{"formula": "amorphous HfO2 with 6.7 OH per nm²", "case": "reaction [C6H4N3]* + HfCp(NMe2)3 → NMe2* + [C6H4N3]Hf(C5H5)(NMe2)2* (HfCp(NMe2)3 = (cyclopentadienyl)tris(dimethylamido)hafnium) at a full inhibitor layer of benzotriazole (bound by benzotriazole + OH* → C6H4N3* + H2O; 4.2 per nm²), 1.19 nm² cell, gas at 10 Pa", "xc": "transition-state theory on optB88-vdW//r2SCAN+rVV10", "remark": "not checked against measurements; a higher saddle may lie on the way; from a constrained structure, not a true saddle; one patch of a glass that a learned potential made; with estimated vibrations", "Arrhenius activation energy of the reaction from the adsorbed state (250 °C) [eV]": 2.82, "log10 of the rate constant of the reaction from the adsorbed state in s⁻¹ (250 °C)": -19.0, "log10 of the reaction probability per collision (250 °C)": -27.8}
{"formula": "Si0.5Ge0.5(100)-(2×1), with one H on each dimer atom", "case": "reaction Si-H* + Hf(NMe2)4 → Si-NMe2* + HfH(NMe2)3 (Hf(NMe2)4 = tetrakis(dimethylamido)hafnium), 1.22 nm² cell", "xc": "optB88-vdW//r2SCAN+rVV10", "remark": "not checked against measurements; one random arrangement of the alloy", "reaction energy (from the separated reactants to the adsorbed products) [eV]": -0.30, "desorption energy of the gaseous product [eV]": 0.64}
{"formula": "Ru(0001) with a (2×2) overlayer of 0.25 ML O in hcp hollow sites", "case": "reaction HfCp(NMe2)3 → C11H22HfN3* + H* (by C-H scission, on the surface's metal atoms; HfCp(NMe2)3 = (cyclopentadienyl)tris(dimethylamido)hafnium), 1.01 nm² cell", "xc": "optB88-vdW//r2SCAN+rVV10", "remark": "r2SCAN+rVV10 missed its lab check on barriers; crowded by its periodic images; the adsorbed molecule has a nearly broken bond", "activation barrier (from the adsorbed state) [eV]": 0.66}
{"formula": "amorphous SiO2 with 4.1 OH/nm²", "case": "HfCl4 adsorbed on a full inhibitor layer of octylphosphonic acid (bound by OctPO3H2 + OH* → PC8H18O3* + H2O; 4.1 per nm²), less one molecule per cell,, 1.45 nm² cell, gas at 10 Pa", "xc": "transition-state theory on ωB97M-V//r2SCAN+rVV10", "remark": "not checked against measurements; it binds more strongly between the inhibitors; one patch of a glass that a learned potential made; rates may be too high at low temperature; the reference layer relaxed to a lower form; the slab has a lower form; with estimated vibrations", "log10 of the equilibrium fractional coverage by the intact molecule, ignoring reactions (250 °C)": -6.8}